Calculated properties

Sc2RuSn (space group P4/mmm, #123), (110) slab, 4.5 Å thick by HSE03 → work function 3.75 eV
HfMoO4 (space group I41/amd, #141), (110) slab, 5.3 Å thick by r2SCAN+D3(BJ)-ATM → net spin moment 0.33 μ_B/atom
D022 NbAl3 (space group I4/mmm), La substituting for Nb, 1 in 9 by AM05 (remark: doubtful: it includes the strain energy of another functional's geometry) → substitution energy E_sub 2.54 eV
In4P2AsSb (space group P3m1, #156), Sb_In[0] (next to 1 As and 3 Sb), 32-atom supercell by optB88-vdW → computed E_LUMO − E_HOMO 0.000 eV